DFT results

Crystal & Space group & Method & Calculated band-gap energy [eV] \\
\hline
triclinic ordered CuIn0.5Al0.5TeSe & P1, #1 & DFT-LDA & 0.37 \\
trigonal TiSi3C4 & P3m1, #156 & PBEsol+DMFT & 1.06 \\